When a Ga atom (bonded to 5 O; 3.95 Å from the defect) at an O vacancy (charge +2; the missing O was bonded to 1 Ga and 2 Zn; nearest metals Zn at 2.2 Å, Ga at 2.5 Å, Zn at 2.8 Å, Ga at 3.1 Å and Ga at 3.5 Å) in InGaZnO₄ (amorphous) is calculated with r²SCAN (remark: such values missed their lab check; a learned potential made the glass), the quadrupole coupling C_Q of ⁷¹Ga is 24.4 MHz and the field-gradient asymmetry η is 0.45.